DFT results

According to DFT (PBEsol), Zr2GeSi3N8 in R3m (remark: doubtful) has a hole eff. mass (directional harmonic avg.) of 0.600 m_e.
According to DFT-LDA, a two-dimensional structure of FeOCl-type ZrNBr (2 monolayers) has a hole eff. mass (directional harmonic avg.) of 0.449 m_e.